compound, case, functional, remark, deformation energy of the sheet [eV]
single Ru atom on freestanding pristine hexagonal bilayer SiO2, transition-state structure for through-plane migration across the sheet, r2SCAN+rVV10, -, 1.51
one Mn atom on free-standing monolayer h-BN with a single B vacancy, at the transition state for passing through, r2SCAN+rVV10, -, 0.93
"one Al atom on free-standing monolayer 1H-MoS2 with two S vacancies, one in each face and as close as they can be", at the transition state for passing through, r2SCAN+rVV10, -, 4.36
"one cobalt atom on an unsupported, defect-free monolayer of 1H-NbS2", transition-state structure for through-plane migration across the sheet, rev-vdW-DF2, -, 3.07
"one sodium atom on an unsupported, defect-free monolayer of 1H-WSe2", transition-state structure for through-plane migration across the sheet, r2SCAN+rVV10, -, 6.13
one zirconium atom on an unsupported 1H-phase WS2 monolayer with one sulfur vacancy on the upper side, transition-state structure for through-plane migration across the sheet, r2SCAN+rVV10, -, 7.99
"one Mo atom on free-standing monolayer 1T-SnS2 with two S vacancies, one in each face and as close as they can be", at the transition state for passing through, r2SCAN+rVV10, -, 4.14
one Sc atom on free-standing pristine monolayer 1T-PtS2, at the transition state for passing through, r2SCAN+rVV10, -, 6.20
one ruthenium atom on a suspended hexagonal BN single layer containing a double vacancy, transition-state structure for through-plane migration across the sheet, r2SCAN+rVV10, the saddle is unconfirmed, 1.39
single Hf atom on freestanding pristine hexagonal bilayer SiO2, transition-state structure for through-plane migration across the sheet, r2SCAN+rVV10, -, 7.70
one Au atom on substrate-free monolayer 1H-WSe2 with one vacant W site, transition-state structure for through-plane migration across the sheet, r2SCAN+rVV10, -, 0.63
single Ti atom on freestanding 1T-TiS2 monolayer with two S vacancies at nearest sites on opposite faces, transition-state structure for through-plane migration across the sheet, r2SCAN+rVV10, -, 2.13
one Mo atom on free-standing monolayer GaS with one S vacancy in the upper face, at the transition state for passing through, r2SCAN+rVV10, -, 2.92
one Sn atom on free-standing monolayer InSe with one Se vacancy in the upper face, at the transition state for passing through, r2SCAN+rVV10, -, 3.69
one Na adatom on defective free-standing monolayer 1T-PtSe2 (one Pt vacancy), transition-state structure for through-plane migration across the sheet, r2SCAN+rVV10, -, 1.38
one Au atom on free-standing monolayer 1H-MoS2 with one S vacancy in the upper face, at the transition state for passing through, r2SCAN+rVV10, -, 6.04
one Mo atom on defect-free freestanding single-layer 1T-HfS2, transition-state structure for through-plane migration across the sheet, r2SCAN+rVV10, -, 4.50
one Zr atom on free-standing graphene with a six-atom hole (one ring) whose 6 rim atoms each carry one H, at the transition state for passing through, r2SCAN+rVV10, -, 2.20
one copper atom on an unsupported 1H-phase MoS2 monolayer with one sulfur vacancy on the upper side, transition-state structure for through-plane migration across the sheet, r2SCAN+rVV10, -, 3.45
single Li atom on suspended h-BN monolayer containing one Stone-Wales (5-7-7-5) defect, transition-state structure for through-plane migration across the sheet, r2SCAN+rVV10, the atom heals the defect, 3.44
one Sr atom on substrate-free monolayer 1H-TaS2 with one vacant Ta site, transition-state structure for through-plane migration across the sheet, rev-vdW-DF2, "the highest hop lies on one face, not in the crossing", 0.71
one Li atom on defect-free freestanding single-layer 1T-TiS2, transition-state structure for through-plane migration across the sheet, r2SCAN+rVV10, -, 2.39
single Rh adatom on a free-standing pristine InSe monolayer, transition-state structure for through-plane migration across the sheet, r2SCAN+rVV10, -, 1.03
single Cr atom on freestanding 1H-WSe2 monolayer with two adjacent Se vacancies in the top Se layer, transition-state structure for through-plane migration across the sheet, r2SCAN+rVV10, -, 3.95